Simulation summary

HfSiC$_2$ [P3m1, trigonal]
functional: GW (G0W0@PBE)
theoretical lowest direct bandgap: 1.633 eV

GaMn$_2$Ca$_2$ [C2/c, monoclinic]
functional: DFT (PBE)
lattice parameter a: 9.810 Å
b-axis lattice constant: 6.004 Å
unit cell dimension c: 7.952 Å
conventional unit-cell parameter β: 103.1 degrees